Simulation summary

vacancy-compensated B-doped Pca2₁ ZrO₂, B on 12.5% of cation sites and vacancies on 3.12% of O sites, fully relaxed Zr₂₈B₄O₆₂ supercell, one special quasi-random structure
functional: r2SCAN+rVV10
remark: not checked against measurements; the polar phase is strongly distorted
⟨ε_∞⟩: 4.68

tetragonal P42/nmc ZrO₂ co-doped with Ga on 3.12% of cation sites and F on 1.56% of anion sites, fully relaxed Zr₃₁GaO₆₃F supercell, one special quasi-random structure
functional: r2SCAN+rVV10
remark: not checked against measurements
⟨ε_∞⟩: 5.03

tetragonal (P42/nmc) ZrO2 with Lu on 6.25% of the cation sites and compensating vacancies on 1.56% of the O sites, clamped to the polar phase's (111) plane at -2% biaxial strain, in its own lowest orientation, one quasi-random Zr30Lu2O63 cell
functional: PBEsol
remark: not checked against measurements
⟨ε_∞⟩: 5.49

tetragonal (P42/nmc) ZrO2 with Sr on 3.12% of the cation sites and Ta on 6.25% of the cation sites, stress-free, one quasi-random Zr29Ta2SrO64 cell
functional: r2SCAN
remark: not checked against measurements; the tetragonal cell is distorted, and is tetragonal only on average
⟨ε_∞⟩: 5.05

t-phase (P42/nmc) ZrO₂ with Sc dopants on 6.25% of cation sites and both compensating (1.56%) and uncompensated (1.56%) vacancies on the O sublattice, fully relaxed Zr₃₀Sc₂O₆₂ supercell, one special quasi-random structure
functional: LDA
remark: not checked against measurements
⟨ε_∞⟩: 5.85

P42/nmc tetragonal modification of HfO₂, ε_xx = ε_yy = -1% referred to the polar phase's (011) plane, this phase's own lowest-energy orientation
functional: LDA
remark: not checked against measurements; the tetragonal cell is distorted, and is tetragonal only on average
⟨ε_∞⟩: 5.13

monoclinic ZrO₂ (P21/c) alloyed with Ti at 9.38% of the metal sites, fully relaxed Zr₂₉Ti₃O₆₄ supercell, one special quasi-random structure
functional: LDA
remark: not checked against measurements
⟨ε_∞⟩: 5.49

t-phase (P42/nmc) Hf₀.₅Zr₀.₅O₂ with Sc dopants on 6.25% of cation sites and both compensating (1.56%) and uncompensated (3.12%) vacancies on the O sublattice, fully relaxed Hf₁₅Zr₁₅Sc₂O₆₁ supercell, one special quasi-random structure
functional: r2SCAN
remark: not checked against measurements; the tetragonal cell is distorted, and is tetragonal only on average
⟨ε_∞⟩: 5.20

tetragonal Hf₀.₂₅Zr₀.₇₅O₂:Ce (P42/nmc, Ce at 6.25% of cations), fully relaxed Zr₂₃Hf₇Ce₂O₆₄ supercell, one special quasi-random structure
functional: r2SCAN+rVV10
remark: not checked against measurements
⟨ε_∞⟩: 5.16

tetragonal P42/nmc ZrO₂ co-doped with Y on 6.25% of cation sites and F on 3.12% of anion sites, fully relaxed Zr₃₀Y₂O₆₂F₂ supercell, one special quasi-random structure
functional: PBEsol
remark: not checked against measurements
⟨ε_∞⟩: 5.43

monoclinic P21/c Hf₀.₅Zr₀.₅O₂ with 18.8% cation-site Nd doping and 4.69% of O sites vacant for charge compensation, fully relaxed Hf₁₃Zr₁₃Nd₆O₆₁ supercell, one special quasi-random structure
functional: LDA
remark: not checked against measurements; a more distorted form of the stress-free monoclinic phase is lower
⟨ε_∞⟩: 4.97

monoclinic Hf₀.₅Zr₀.₅O₂ (P21/c) alloyed with Si at 18.8% of the metal sites, fully relaxed Hf₁₃Zr₁₃Si₆O₆₄ supercell, one special quasi-random structure
functional: PBEsol
remark: not checked against measurements
⟨ε_∞⟩: 4.84

Pca2₁ HfO₂ with 6.25% Al on cation sites and compensating vacancies on 1.56% of O sites, dopants filling adjacent cation planes perpendicular to the b axis in turn, unstrained Hf₃₀Al₂O₆₃ supercell
functional: LDA
remark: not checked against measurements
⟨ε_∞⟩: 5.02

tetragonal P42/nmc phase of HfO₂ with Gd (12.5% of cation sites) and Ti (6.25% of cation sites), charge-balanced by vacancies on 3.12% of the O sublattice, fully relaxed Hf₂₆Gd₄Ti₂O₆₂ supercell, one special quasi-random structure
functional: r2SCAN
remark: not checked against measurements; the tetragonal cell is distorted, and is tetragonal only on average; nearer to cubic than to tetragonal
⟨ε_∞⟩: 4.72

ZrO₂ with the monoclinic P21/c structure and dual cation substitution by Lu (3.12%) and Ta (3.12%), fully relaxed Zr₃₀LuTaO₆₄ supercell, one special quasi-random structure
functional: PBEsol
remark: not checked against measurements
⟨ε_∞⟩: 5.31

ZrO₂ with the monoclinic P21/c structure and dual cation substitution by Al (12.5%) and Mo (6.25%), fully relaxed Zr₂₆Al₄Mo₂O₆₄ supercell, one special quasi-random structure
functional: HSE06
remark: not checked against measurements; the monoclinic phase is strongly distorted
⟨ε_∞⟩: 4.47

monoclinic (P21/c) ZrO₂ with Ga on 6.25% of cation sites and F on 3.12% of anion sites, fully relaxed Zr₃₀Ga₂O₆₂F₂ supercell, one special quasi-random structure
functional: r2SCAN+rVV10
remark: not checked against measurements
⟨ε_∞⟩: 4.76

monoclinic (P21/c) HfO2 with Ce on 12.5% of the cation sites, with the dopants clustered on neighbouring sites, stress-free, Hf28Ce4O64 cell
functional: r2SCAN+rVV10
remark: not checked against measurements
⟨ε_∞⟩: 4.84

tetragonal P42/nmc phase of Hf₀.₅Zr₀.₅O₂ with La (12.5% of cation sites) and Si (6.25% of cation sites), charge-balanced by vacancies on 3.12% of the O sublattice, fully relaxed Hf₁₃Zr₁₃La₄Si₂O₆₂ supercell, one special quasi-random structure
functional: LDA
remark: not checked against measurements; the tetragonal cell is distorted, and is tetragonal only on average
⟨ε_∞⟩: 5.09

monoclinic ZrO₂ (P21/c) with compensating vacancies on 3.12% of the O sites and 6.25 cat.% Sr successively filling adjacent cation planes perpendicular to the b axis of the polar phase, unstrained Zr₃₀Sr₂O₆₂ supercell
functional: r2SCAN
remark: not checked against measurements
⟨ε_∞⟩: 4.74

tetragonal (P42/nmc) ZrO2 with Gd on 6.25% of the cation sites and Ta on 6.25% of the cation sites, stress-free, one quasi-random Zr28Gd2Ta2O64 cell
functional: r2SCAN
remark: not checked against measurements
⟨ε_∞⟩: 5.04

monoclinic P21/c HfO₂ with 12.5% cation-site Y doping and 3.12% of O sites vacant for charge compensation, fully relaxed Hf₂₈Y₄O₆₂ supercell, one special quasi-random structure
functional: PBEsol
remark: not checked against measurements
⟨ε_∞⟩: 4.81

monoclinic (P21/c) ZrO2 with Si on 12.5% of the cation sites, with the dopants filling adjacent cation planes in turn, normal to the polar phase's a axis, stress-free, Zr28Si4O64 cell
functional: PBEsol
remark: not checked against measurements
⟨ε_∞⟩: 5.12

vacancy-compensated Er-doped Pca2₁ Hf₀.₅Zr₀.₅O₂, Er on 18.8% of cation sites and vacancies on 4.69% of O sites, fully relaxed Hf₁₃Zr₁₃Er₆O₆₁ supercell, one special quasi-random structure
functional: r2SCAN+rVV10
remark: not checked against measurements; the polar phase is strongly distorted; a more distorted form of the stress-free polar phase is lower
⟨ε_∞⟩: 4.68